DFT results

Formula  Method  Remark  Result
PtTe2–AlGaN2(000-1) interface  r2SCAN with HSE06 band edges  this method failed its lab check  barrier height ΦBn 2.58 eV; barrier height ΦBp 1.60 eV
VPt–4H-SiC(0001) interface  r2SCAN with HSE06 band edges  this method failed its lab check  barrier height ΦBn 1.78 eV; barrier height ΦBp 1.36 eV
Pb–ZnO(0001) interface  r2SCAN with HSE06 band edges  this method failed its lab check  barrier height ΦBn -0.30 eV; barrier height ΦBp 2.80 eV
Sb(0001) on top of graphite-structured C(0001)  r2SCAN+rVV10  -  separation between the metal and substrate slabs 3.68 Å
NbAu2(10-11)/Mo3Si(110) interface  r2SCAN+rVV10  -  separation work 3.99 J m⁻²; shortest distance across the interface 2.44 Å; ΔΦ (NbAu2 relative to Mo3Si) 0.90 eV
CdSiAs2(110) with a CaMg2As2(10-11) overlayer  r2SCAN+rVV10 with HSE06 band edges  -  hole barrier from CaMg2As2 into CdSiAs2 0.11 eV; electron barrier from CdSiAs2 into CaMg2As2 0.50 eV
Al(111) on top of tetragonal zirconia-structured HfO2(101)  r2SCAN+rVV10  this method failed its lab check  ideal work of separation (W_sep) 1.01 J m⁻²; effective work of adhesion min(W_sep, 2γ_metal) 1.01 J m⁻²; contact angle 91 deg
GaSb/AlAs0.375Sb0.625 on GaSb(110)  HSE06 + spin-orbit coupling  -  electron barrier from GaSb into AlAs0.375Sb0.625 0.266 eV; hole barrier from GaSb into AlAs0.375Sb0.625 0.587 eV; computed band gap of GaSb 0.593 eV; computed band gap of AlAs0.375Sb0.625 1.447 eV